First-principles data

* fluorinated wurtzite ZnO(10-10), with 11.9 F per nm², top Zn atom (originally bonded to 4 F and 1 O) carrying 1 PMe3, 1.34 nm² cell: r²SCAN+rVV10 (remark: a state may be metastable; the surface is metastable, as it has a lower form) Bader charge on Zn 1.23 e, Q$_{Bader}$(ligands, total) 0.39 e, outward displacement of the Zn atom -0.13 Å, length of the shortest bond between Zn and a surface atom 1.95 Å, remaining surface coordination of the Zn atom, ligands excluded 4